Calculations on the (001) surface of KSr7V4O16TeBr (space group P1) with DFT (r2SCAN) yield a specific surface energy of 0.12 J m-2.

Calculations on Ni3Os2Al6(112) (space group Immm) (NSP calculation) with DFT (r2SCAN) yield a specific surface energy of 2.10 J m-2.